Calculated properties

Within DD-r2SCANH with spin-orbit coupling, LiCuIn2Te4 (space group I-4) is found to have an offset of the lowest direct gap above the band gap computed with DD-r²SCANH of 0.00 eV.
ScF3 (scandium fluoride) (space group #164) was studied in DD-r2SCANH, where its offset of the lowest direct gap above the band gap computed with DD-r²SCANH equals 0.04 eV.
Within DD-r2SCANH with spin-orbit coupling, chalcopyrite copper aluminum disulfide is found to have an offset of the lowest direct gap above the band gap computed with DD-r²SCANH of 0.00 eV.
N2H8Rb3Al4TaF22 (space group #1) was studied in DD-r2SCANH with spin-orbit coupling, where its offset of the lowest direct gap above the band gap computed with DD-r²SCANH equals 0.00 eV.
TeO3 (tellurium trioxide) (space group #70) was studied in DD-r2SCANH with spin-orbit coupling, where its offset of the lowest direct gap above the band gap computed with DD-r²SCANH equals 0.03 eV.
Within DD-r2SCANH with spin-orbit coupling, InCdMgCuSe4 (space group #82) is found to have an offset of the lowest direct gap above the band gap computed with DD-r²SCANH of 0.00 eV.
Within DD-r2SCANH with spin-orbit coupling, Sn2B2O7 (space group #12) is found to have an offset of the lowest direct gap above the band gap computed with DD-r²SCANH of 0.13 eV.
cristobalite-type phosphorus oxynitride (space group #24) was studied in DD-r2SCANH, where its offset of the lowest direct gap above the band gap computed with DD-r²SCANH equals 0.53 eV.
InSe (space group C2/m) was studied in DD-r2SCANH with spin-orbit coupling, where its offset of the lowest direct gap above the band gap computed with DD-r²SCANH equals 0.00 eV.
Within DD-r2SCANH, zinc-blende beryllium oxide is found to have an offset of the lowest direct gap above the band gap computed with DD-r²SCANH of 0.87 eV.
VNbO5 (space group #8) was studied in DD-r2SCANH with spin-orbit coupling, where its offset of the lowest direct gap above the band gap computed with DD-r²SCANH equals 0.39 eV.
SrZrO3 (space group C2221) was studied in DD-r2SCANH with spin-orbit coupling, where its offset of the lowest direct gap above the band gap computed with DD-r²SCANH equals 0.00 eV.